Computed values

| formula | system | method | d_O-C [Å] | minimum H-to-acceptor distance in H-bonds accepted from oxygen donors [Å] | height h above the top non-H atom of the adsorbate-free slab [Å] |
|---|---|---|---|---|---|
| α-cristobalite SiO2(101) with 4.9 single silanols per nm² | O atom (in a molecule with no bond to the surface; bonded to C; accepting 2 H bonds from O) of intact adsorbed acetylacetone (enol), coverage 0.61 per nm² | r²SCAN+rVV10 | 1.27 | 1.49 | 1.4 |